compound, system, functional, remark, ¹⁷O quadrupole coupling C_Q (eQV_zz/h) [MHz], asymmetry ηQ of the quadrupole coupling tensor
amorphous InGaZnO₄, "O atom (bonded to 1 In and 3 Zn; 3.91 Å from the defect) at interstitial H (charge -1; as a hydroxyl; nearest metals Zn at 2.2 Å, Zn at 2.3 Å, Ga at 2.4 Å, In at 2.7 Å and In at 3.0 Å)", r2SCAN meta-GGA, "such values missed their lab check; a learned potential made the glass; it may ionize in a larger cell; metals trap two of the electrons, and in HSE06 such forms are almost never as stable as charge +1; includes a lasting rearrangement of the glass", -3.73, 0.38